First-principles data

We ran DFT (PBEsol) on CaPtSn [No. 198] and found that its E_form is -0.76 eV/atom. We ran hybrid DFT (HSE06) on CsIrS2 [No. 160] and found that its E_form is -0.80 eV/atom. We ran DFT-LDA on NpP2 [No. 129] and found that its E_form is -0.57 eV/atom. When ZrSHCl [R3m] is calculated with rVV10, the E_form is -1.46 eV/atom. We ran hybrid DFT (HSE06) on Li2PbSnS2Se2 [No. 111] (P2 ordering, 67% unlike pairs) and found that its E_form is -0.84 eV/atom. We ran vdW-DF-C09 on InSbTe3 [Cmc21] (remark: doubtful: it includes the strain energy of another functional's geometry) and found that its E_form is -0.19 eV/atom. When SiSe [No. 36] is calculated with BEEF-vdW, the E_form is -0.28 eV/atom. When TaVMoGa4 [No. 119] is calculated with hybrid DFT (HSE06), the E_form is -0.18 eV/atom. When Na2SiSe3 [No. 14] is calculated with MACE-MPA-0 (machine-learned potential), the E_form is -0.87 eV/atom. We ran PET-OMAD-S (machine-learned potential) on LiZrPd2 [No. 194] and found that its E_form is -0.59 eV/atom. We ran DFT-LDA on Ge8S3Se4Te [P4/mmm] (remark: doubtful: it includes the strain energy of another functional's geometry) and found that its E_form is -0.22 eV/atom. We ran DFT (r2SCAN) on Mg4Sb2N [No. 139] and found that its E_form is -0.60 eV/atom. When Ba2TiBiSe6 [No. 148] is calculated with DFT (r2SCAN), the E_form is -1.34 eV/atom. We ran WC on Hf4TiMo [No. 38] (remark: doubtful: it includes the strain energy of another functional's geometry) and found that its E_form is 0.03 eV/atom. When Sn3Ti2Se7Te3 [P3m1] is calculated with rev-vdW-DF2, the E_form is -0.52 eV/atom. When La2SmAg [No. 139] is calculated with DFT (r2SCAN) (remark: not the ground state), the E_form is -0.09 eV/atom. We ran DFT (PBEsol) on CdPbCl6 [R-3] and found that its E_form is -0.82 eV/atom. We ran vdW-DF-C09 on NiAgF4 [No. 65] and found that its E_form is -1.51 eV/atom. When LaYO3 [P2/c] is calculated with SevenNet-0 (machine-learned potential), the E_form is -3.48 eV/atom. When MoGa12 [No. 204] is calculated with BEEF-vdW, the E_form is -0.03 eV/atom. We ran DFT-LDA on Ga5N3Sb2 [R3m] (remark: doubtful: it includes the strain energy of another functional's geometry) and found that its E_form is -0.40 eV/atom. When Pt7Ag [No. 225] is calculated with DFT (PBEsol), the E_form is -0.01 eV/atom. We ran OFR2 on CuHg2AlSe4 [No. 121] (remark: doubtful: it includes the strain energy of another functional's geometry) and found that its E_form is -0.43 eV/atom. We ran DFT (PBEsol) on Ag2Cu2Al [No. 44] and found that its E_form is -0.03 eV/atom. When C4H5N3Se5 [No. 2] is calculated with r2SCAN+rVV10 (remark: doubtful: it includes the strain energy of another functional's geometry), the E_form is 0.17 eV/atom. When Fe4Ni5 [No. 87] is calculated with DFT (PBEsol), the E_form is 0.04 eV/atom. When ordered Mg0.25Zn0.5Hg0.25S [No. 82] is calculated with TM (remark: doubtful: it includes the strain energy of another functional's geometry), the E_form is -0.78 eV/atom. When Al3PAs2 [P-3m1] is calculated with LAK, the E_form is -0.13 eV/atom. When W2S [No. 12] is calculated with PET-OMat-S (machine-learned potential), the E_form is -0.04 eV/atom. We ran r2SCAN+D3(BJ) on HfZrTi2V2Ru2 [P-4m2] and found that its E_form is -0.38 eV/atom. We ran DFT (r2SCAN) on Ta4Mo2C3 [P3m1] and found that its E_form is -0.54 eV/atom. We ran RPA@r2SCAN on ScTiGeN [No. 164] and found that its E_form is -1.25 eV/atom.